Calculated properties

MgCdZn4O6 (Cm) | LDA (remark: doubtful: it includes the strain energy of another functional's geometry) | energy of formation -1.8 eV/atom
GaTe (I4/mcm) | r2SCAN (remark: doubtful: it includes the strain energy of another functional's geometry) | energy of formation -0.2 eV/atom; vs experiment: GaTe (C2/m): formation enthalpy -78.8 kJ/mol, or -0.40835 eV/atom (298 K, calorimetry)